First-principles data

1. interstitial N at the coincidence interface of tetragonal MoSi2(110) with Ru(0001), 1.24 nm² of interface per solute atom, supercell with 7:19 surface cells, rotation angle 4.2°, in-plane strains in Ru of 1.6% and 1.3%: GGA-PBEsol (remark: the same calculation in r2SCAN missed its lab check; an idealized interface, with no sites tried inside the Ru; the conductor would break within itself first) solute-induced change in the work of separation per solute atom in the Rice-Wang model, solute on the Ru side after fracture (negative = embrittling) -1.76 eV
2. second transition state of F⁻ attack on the SiO2 model cluster Si(OH)3-OSiH3 in aqueous solution (Si–O cleavage pathway), 1 further explicit water, etchant at 1 mol/L, associative path; at this point: Si-O breaks: B3LYP-D4/C-PCM length of the Si–O bond to the leaving group 2.434 Å, magnitude of the imaginary wavenumber 99 cm-1